* slab model of the orthorhombic Pca21 ZrO2 (100) surface (free-standing, 2 cation layers), polar axis c, bare: PBEsol on r2SCAN+rVV10 geometries (remark: not checked against measurements) energy of the crystal that it was cut from relative to the bulk monoclinic (P21/c) phase 52.3 meV per cation
* isolated slab with 3 metal-atom layers built from bulk non-polar Pbcn HfO2 in the (101) orientation, indexed on a 4.9 × 5.7 × 5.2 Å cell, bare: r2SCAN+rVV10 (remark: not checked against measurements) energy of the crystal that it was cut from relative to the bulk monoclinic (P21/c) phase 120.4 meV per cation